DFT results

## Cd2STe3Zn2 in Pm, monoclinic, Al incorporated on the Zn sublattice (next to 4 Te), 1 in every 8 substituted
DFT-HSE06 results
calculated largest gap near E_F: 1.636 eV
calculated ε(lowest unoccupied) − ε(highest occupied): 0.000 eV

## Co2Nb3W in P4/mmm, tetragonal
DFT-HSE06 results
calculated electronic band gap: 0.0 eV

## La2Au2Al in P4/mbm
SevenNet-l3i5 (machine-learned potential) results
remark: doubtful: it relaxed to a cell whose proportions differ from the given one's by over 8%
lowest q = 0 optical phonon frequency ν_opt (minus sign if imaginary): 24.52 1/cm

## In2Rh2Sn in P4/mbm, tetragonal, Si incorporated on the Sn sublattice, 1 in every 6 substituted
PET-MAD-S 1.6 (machine-learned potential) results
ΔE_sub: -0.4 eV

## GaMo6Pt in Pm-3, cubic
DFT-r2SCAN results
volume per atom: 15 Å^3/atom

## RuSeTe(001) in P2_13, cubic, 12.3 Å thick
DFT-PBEsol results
calculated direct band gap: 0.441 eV

## O8SiSn6 in F-43m, cubic, Se incorporated on the Sn sublattice, Se doping level: 8.33%
DFT-HSE06 results
remark: doubtful: the cell's symmetry or starting geometry may have kept it from a lower structure
calculated largest gap near E_F: 1.881 eV
calculated ε(lowest unoccupied) − ε(highest occupied): 1.881 eV

## Pb3SrO4 in Cmmm
DFT-r2SCAN results
modulus of rigidity (Hill average): 44.57 GPa
Young's modulus (Voigt–Reuss–Hill average): 116.1 GPa
Poisson's ratio ν_H in the Hill approximation: 0.302
isotropic aggregate V_P: 4.155 km s⁻¹
shear sound speed (polycrystalline): 2.211 km s⁻¹
θ_D from the mean sound velocity: 282.7 K

## Zr3Fe2Ir in P4/mmm
DFT (LDA) results
remark: doubtful: it includes the strain energy of another functional's geometry
enthalpy of formation: -0.4 eV per atom

## AgLa2Mg4Pt(010) in Amm2, orthorhombic, 4.4 Å thick
DFT-r2SCAN results
electronic density of states near the Fermi level (within about 0.2 eV): 0.741 states/eV per atom

## MoInO4 in Cmmm, (010) surface, 10.2 Å film
GAM results
work function: 4.7 eV

## AgAuCuIn4 in P1, triclinic
MACE-MPA-0 (machine-learned potential) results
mixing energy relative to AuAg2In4 and AuCu2In4 in the C2/m structure: 14.32 meV/atom

## I3NbSe in C2/c, monoclinic, As incorporated on the Se sublattice, 1 in every 8 substituted
r²SCAN+D3(BJ) results
cell spin magnetic moment: 1 μB
largest on-site spin moment: 0.360 μB

## CdIn4SSb4 in R3m, rhombohedral
HSEsol results
calculated electronic band gap: 0.2 eV

## BaCsH6Ir(110) in F-43m, cubic, 5.8 Å thick
vdW-DF results
ionisation energy: 3.6 eV

## Al2CoMnRh2Ti2 in P-4m2, tetragonal, Ni incorporated on the Co sublattice, 1 in every 4 substituted
DFT-HSE06 results
remark: doubtful: the average over energy may be far from the value at the Fermi level itself, and can even change the other way
electronic density of states near the Fermi level (within about 0.4 eV): 0.159 states/eV per atom